First-principles data

At the HSE06 hybrid DFT level, Sn-site B in 4H-tin(IV) sulfide (1 in 8) (remark: doubtful: it includes the strain energy of another functional's geometry) shows a substitution energy E_sub of 2.92 eV.